DFT results

## amorphous HfO<sub>2</sub> surface bearing 6.7 OH groups per nm², reaction O-H* + Hf(OiPr)4 → O-Hf(OiPr)3* + iPrOH (Hf(OiPr)4 = tetraisopropoxohafnium) at a full inhibitor layer of (dimethylamino)trimethylsilane (bound by SiMe3(NMe2) + H* → SiC3H9* + C2H7N; 2.5 per nm²), 1.19 nm² supercell, gas pressure 10 Pa
transition-state theory on rev-vdW-DF2//r2SCAN+rVV10 results
remark: not checked against measurements; a surface atom is drawn up, over an unknown barrier; crowded by its periodic images; from a constrained structure, not a true saddle; one patch of a glass that a learned potential made; the top may be a constrained point on the way into the layer; with estimated vibrations
log10 of the surface reaction rate constant relative to the adsorbed state, k in s⁻¹, T = 250 °C: 0.4

## bare Co(0001), reaction Ru(tmm)(CO)3 → C7H5O3Ru* + H* (by C-H scission; Ru(tmm)(CO)3 = tricarbonyl(trimethylenemethane)ruthenium) at a full inhibitor layer of butylphosphonic acid (bound by BuPO3H2 → PC4H10O3* + ½ H2; 5.4 per nm²), less one molecule per cell,, 1.47 nm² cell, gas at 10 Pa
transition-state theory on rev-vdW-DF2//r2SCAN+rVV10 results
remark: not checked against measurements; an unconfirmed saddle; the inhibitors move aside, over an unknown barrier; the top may be a constrained point on the way into the layer; with estimated vibrations
log10 of the surface reaction rate constant relative to the adsorbed state, k in s⁻¹, T = 250 °C: -11.3
log10 of the reverse rate constant in s⁻¹ at 250 °C: 11.1
log10 γ (γ = reaction probability per collision) at 250 °C: -24.3

## bare TiN(100), reaction [C3H5O]* + Ru(tmm)(CO)3 → [C3H5O]Ru(tmm)(CO)2* + CO (Ru(tmm)(CO)3 = tricarbonyl(trimethylenemethane)ruthenium) at a full inhibitor layer of acetone (bound by acetone → C3H5O* + ½ H2; 3.4 per nm²), less one molecule per cell,, 1.78 nm² cell
r2SCAN+rVV10 results
transition-state Ru–O distance (reacting atoms): 3.09 angstrom
transition-state Ru–C distance (reacting atoms): 2.70 angstrom

## amorphous SiO<sub>2</sub> surface bearing 4.1 OH groups per nm², reaction O-H* + Mo(NMe2)4 → O-Mo(NMe2)3* + HNMe2 (Mo(NMe2)4 = tetrakis(dimethylamido)molybdenum) at a full inhibitor layer of bis(dimethylamino)dimethylsilane (bound by SiMe2(NMe2)2 + H* → SiC4H12N* + C2H7N; 2.1 per nm²), less one molecule per cell,, 1.45 nm² supercell, gas pressure 10 Pa
transition-state theory on HSE06-D3(BJ)//r2SCAN+rVV10 results
remark: not checked against measurements; one patch of a glass that a learned potential made; the reference layer relaxed to a lower form; the slab has a lower form; with estimated vibrations
base-10 logarithm of the per-site net rate in s⁻¹ at 150 °C, assuming no competing reactions: -0.7
base-10 logarithm of the per-site net rate in s⁻¹ at 250 °C, assuming no competing reactions: -1.3
base-10 logarithm of the per-site net rate in s⁻¹ at 350 °C, assuming no competing reactions: -1.6

## Si(100)-2×1:H, with a single H on every dimer atom, reaction Ru(acac)2(CO)2 → RuC12H14O6* (in which the surface's Si-Si bond parts; Ru(acac)2(CO)2 = bis(acetylacetonato)dicarbonylruthenium), cell footprint 2.36 nm²
ωB97M-V//r2SCAN+rVV10 results
remark: not checked against measurements
E(adsorbed products) − E(separated reactants): -0.06 eV

## amorphous MoO<sub>3</sub> surface bearing 4.1 OH groups per square nanometer, a model of the native oxide on Mo metal, reaction Ru(EtCp)2 → C14H17Ru* + H* (by C-H scission; Ru(EtCp)2 = bis(ethylcyclopentadienyl)ruthenium) at a full inhibitor layer of butylphosphonic acid (bound by BuPO3H2 + OH* → PC4H10O3* + H2O; 3.4 per nm²), 1.46 nm² supercell, gas pressure 10 Pa
transition-state theory on rev-vdW-DF2//r2SCAN+rVV10 results
remark: not checked against measurements; a structure isn't fully relaxed; from a constrained structure, not a true saddle; one patch of a glass that a learned potential made; the product can fall back, so it assumes a further step that takes 1 s; with estimated vibrations
base-10 logarithm of the per-site net rate in s⁻¹ at 350 °C, assuming no competing reactions: -17.6

## Cu (111), bare, reaction Ru(tmm)(CO)3 → Ru(tmm)(CO)2* + CO* (Ru(tmm)(CO)3 = tricarbonyl(trimethylenemethane)ruthenium) at a full inhibitor layer of butanethiol (bound by BuSH → C4H9S* + ½ H2; 6.1 per nm²), 1.48 nm² supercell, gas pressure 10 Pa
transition-state theory on rev-vdW-DF2//r2SCAN+rVV10 results
remark: not checked against measurements; a structure isn't fully relaxed; a surface atom is drawn up, over an unknown barrier; from a constrained structure, not a true saddle; the inhibitors move aside, over an unknown barrier; with estimated vibrations
log10 of the surface reaction rate constant relative to the adsorbed state, k in s⁻¹, T = 250 °C: -26.9
log10 γ (γ = reaction probability per collision) at 250 °C: -43.0

## bare TiSi<sub>2</sub>(001) in the C54 phase, reaction [C2H5O]* + Hf(NMe2)4 → NMe2* + [C2H5O]Hf(NMe2)3 (Hf(NMe2)4 = tetrakis(dimethylamido)hafnium) at a full inhibitor layer of ethanol (bound by EtOH → C2H5O* + H*; 5.1 per nm²), less one molecule per cell,, cell footprint 1.57 nm²
rev-vdW-DF2//r2SCAN+rVV10 results
remark: not checked against measurements; a lower path may exist; from a constrained structure, not a true saddle; the slab has a lower form
transition-state energy relative to the separated reactants: 1.20 eV
activation barrier from the adsorbed state: 1.92 eV

## bare Si(100) in the p(2×2) buckled-dimer reconstruction relative to OH-terminated amorphous HfO<sub>2</sub> (6.7 groups/nm²), initial uptake of SiH3Cl with no inhibitor, precursor supplied at 10 Pa
transition-state theory on HSE06-D3(BJ)//r2SCAN+rVV10 (no better than guessing on published processes) results
remark: r2SCAN+rVV10 missed its lab check on sticking probabilities; first steps on ideal surfaces, not a film's selectivity; one patch of a glass that a learned potential made; the limits are for a further step that takes 1 s or no time; this approach missed its lab check on selectivity; uptake on HfO2 may be too low
log10 relative uptake rate (bare Si vs. HfO<sub>2</sub>, 400 °C, lower limit): -0.3
log10 relative uptake rate (bare Si vs. HfO<sub>2</sub>, 500 °C, lower limit): -0.3
log10 relative uptake rate (bare Si vs. HfO<sub>2</sub>, 600 °C, lower limit): -0.8
upper limit of the log10 uptake rate ratio, bare Si vs. HfO<sub>2</sub>, at 400 °C: 4.6
upper limit of the log10 uptake rate ratio, bare Si vs. HfO<sub>2</sub>, at 500 °C: 4.7
upper limit of the log10 uptake rate ratio, bare Si vs. HfO<sub>2</sub>, at 600 °C: 3.7

## wurtzite CoO(0001) with 5.7 bridging OH per nm² (a model of cobalt's native oxide), carrying the product of MoOF4 → MoOF3* + F*, reaction MoOF3* + H2 → MoHF3(OH)*, 1.40 nm² supercell, gas pressure 10 Pa
transition-state theory on HSE06-D3(BJ)//r2SCAN+rVV10 results
remark: not checked against measurements; its electronic state is in doubt; the precursor's own reaction is doubtful; with estimated vibrations
log10 of the surface reaction rate constant relative to the adsorbed state, k in s⁻¹, T = 250 °C: -8.0

## bare NiSi(010), in the setting Pnma, whose b is the shortest axis, reaction [C4H9S]* + MoCl5 → Cl* + [C4H9S]MoCl4 at a full inhibitor layer of butanethiol (bound by BuSH → C4H9S* + H*; 4.4 per nm²), 1.13 nm² cell, gas at 10 Pa
transition-state theory on optB88-vdW//r2SCAN+rVV10 results
remark: not checked against measurements; each molecule is taken to wait as the bound ion; from a constrained structure, not a true saddle; the adsorbed precursor is ionized, so this holds only at about one per cell; the products lie above the transition state; the slab has a lower form; with estimated vibrations
Arrhenius activation energy at 400 °C, relative to the adsorbed state: 1.41 eV
log10 of the surface reaction rate constant relative to the adsorbed state, k in s⁻¹, T = 400 °C: 2.0

## amorphous Si3N4 with 4.3 NH2 and 4.3 NH per nm², reaction N-H* + Ir(acac)3 → N-Ir(acac)2* + Hacac (Ir(acac)3 = tris(acetylacetonato)iridium), 2.33 nm² cell
optB88-vdW//r2SCAN+rVV10 results
remark: r2SCAN+rVV10 missed its lab check on barriers; its edge-sharing tetrahedra may be unusually reactive; one patch of a glass that a learned potential made; the slab has a lower form
activation barrier from the adsorbed state: 1.69 eV
transition-state energy relative to the separated reactants: 0.46 eV